{"compound": "VZr₂S₄Te₂", "space_group": "Cm", "system": "applied [010]–[001] shear of +3%", "method": "PBEsol+DMFT", "computed E_gap [eV]": 0.00}
{"compound": "Al₂Ru₂Nd₂C", "space_group": "C2/m", "method": "PET-OMat-S (machine-learned potential)", "remark": "without LO-TO splitting", "highest optical phonon frequency at Γ [1/cm]": 836}